First-principles data

1. BiMoN3 [Ama2]: HSE calculated smallest direct gap 1.977 eV
2. ZrMo2O8 [C2/m], -0.8% uniaxial strain along [001]: HSE06+D3(BJ) calculated band gap 4.32 eV
3. LaAuSe2 [Pnnm]: r²SCAN (remark: doubtful) hole mass (harmonic mean over directions) 0.729 m_e
4. S [I4/mmm]: LDA lowest optical phonon at the zone centre (negative if imaginary) 196.7 cm⁻¹
5. FePt2Zn [P4/mmm], +2.4% biaxial strain in the (001) plane: r²SCAN calculated band gap 0.00 eV
6. Si4CGe3 [P3m1]: r²SCAN elastic Debye temperature 487.1 K
7. PbHg4S5 [I4/mmm]: GAM volume 24.6 Å³/atom
8. Zr2PbB [R-3m]: r²SCAN density 8.313 g/cm³, mean distance to the nearest neighbour 2.594 Å, lattice constant a 3.500 Å, lattice constant c 22.61 Å, mean distance from the Pb site to its 6 nearest neighbours 3.212 Å
9. FeIn3 [P42/mnm]: SevenNet-0 (machine-learned potential) (remark: doubtful: it relaxed to a cell whose proportions differ from the given one's by over 8%; without LO-TO splitting) highest zone-center phonon 271 cm-1
10. MgSc4Al5 [P4/mmm], +1.5% biaxial strain in the (001) plane: PET-MAD-S 1.6 (machine-learned potential) volume 19.3 Å³/atom
11. Ca2Ti2SnO8 [C2/m], +3% uniaxial strain along [001], other dimensions held: DD-RSH-CAM calculated band gap 6.39 eV
12. Ga7N3Sb2As2 [P1]: HSE calculated smallest direct gap 0.929 eV